Computed values

Compound	Symmetry	System	Functional	Remark	Result
Au₂Nb	P6/mmm	-	TASK	-	density of states within about 0.2 eV of the Fermi level 0.258 states/eV per atom; mean Fermi velocity 7.073 10⁵ m/s
BaRhPdBi2	P21/m	-	GGA-PBEsol	-	density of states within about 0.2 eV of the Fermi level 0.617 states/eV per atom; shear modulus (Hill average) 25.11 GPa; Young's modulus (Hill average) 68.21 GPa; Poisson's ratio (Hill average) 0.358; longitudinal speed of sound in a polycrystal 3.341 km/s; transverse speed of sound in a polycrystal 1.570 km/s
lithium bromide (LiBr)	-	slab cut parallel to the (112̄0) plane, about 8 Å thick	PBEsol+D3(BJ)	-	ionization energy 7.21 eV
Cd₃S₅Se₃Zn₅	Pm	substitutional phosphorus impurity at the selenium site (next to 3 Cd and 1 Zn), 1 in 6	GGA-PBEsol	doubtful	net spin moment of the cell 0.102 μB; largest spin moment on one atom 0.026 μB
Al₂As₄Ba₂Mg	C2/m	-	GGA-PBEsol	-	volume 24.9 Å³/atom
IrNbTiV (110) surface	F4̄3m	10.9 Å film	r²SCAN	-	surface energy 2.56 J/m2
Mn3Cr5Co	Imm2	-	r²SCAN	doubtful: the cell and its end members may not have kept one structure	energy of mixing from Mn8Co and Cr8Co in the I4/mmm structure -199.7 meV/atom
Zr2Co2Sn	P4/mbm	(100) surface, 14.2 Å film	GGA-PBEsol	-	work function 3.58 eV
AlGaInP₃	Cmc2₁	-	HSE	-	volume 22.1 Å³/atom
Cs₄KRbSb₂	P6̄m2	neutral antisite potassium on the rubidium sublattice, 32-atom cell, from the pure elements	MACE-MPA-0 (machine-learned potential)	-	defect formation energy -0.08 eV
Ag₂Al₅Ni (112̄0) surface	R3m	7.1 Å film	GGA-PBEsol	doubtful: the cells may differ in a second way, such as a distortion that only some of them made, so their differences needn't come from the stated change	work function 4.22 eV
Au₃SnTa₁₂	Fm3̄	-	GGA-PBEsol	-	volume 17.6 Å³/atom
OSi₁₀Sr₁₀	C2/m	-	GGA-PBEsol	-	density of states within about 0.4 eV of the Fermi level 0.328 states/eV per atom
ilmenite-type calcium tin oxide	-	substitutional silver impurity at the tin site, 1 in 6	r²SCAN	-	net spin moment of the cell 1 μB; largest spin moment on one atom 0.274 μB
AsCuGa₂Se₂	I4̄m2	substitutional tin impurity at the arsenic site, 1 in 9	GGA-PBEsol	-	substitution energy 1.41 eV
Fe5NiAl6	Cmmm	(010) surface, 6.0 Å film	GGA-PBEsol	-	work function 4.78 eV
AgCo₃Pd₂Sb₆	R3̄	-	GGA-PBEsol	-	density of states within about 0.4 eV of the Fermi level 0.621 states/eV per atom; highest zone-centre vibration of the computed cell 241.9 cm⁻¹; energy of mixing from CoPdSb2 and CoAgSb2 in the P-3m1 structure 6.207 meV/atom
KZn4P3	R-3m	(11-20) surface, 8.0 Å film	HSE	-	calculated smallest direct gap 1.842 eV
Ag2TeI6	P-31m	sheet, 1 layer	PET-OMat-S+D3(BJ) (machine-learned potential)	-	cleavage energy 0.22 J/m2
Ag₃Ni₃Sn₂ (112̄0) surface	R3̄m	10.9 Å film	r2SCAN+rVV10	-	calculated band gap 0.00 eV
ClNdTe	-	slab cut parallel to the (001) plane, about 8 Å thick, with S for the outermost Te	GGA-PBEsol	-	electron affinity 5.25 eV
BeP₂Rb₄ (112̄0) surface	R3̄m	8.6 Å film	HSE	-	mean distance to the nearest neighbour 2.743 Å; distance between the film's outermost nuclei 6.071 Å; shortest distance between two atoms 1.993 Å
Cs₃PSe₇Sn	P1̄	neutral cesium vacancy defect (9-fold site), 24-atom cell	GGA-PBEsol	-	net spin moment of the cell 1.001 μB; largest spin moment on one atom 0.235 μB
Au₉Mg₂	P1̄	neutral gold vacancy defect (site 2 of 5), 33-atom cell, Mg-rich	r²SCAN	-	defect formation energy 0.25 eV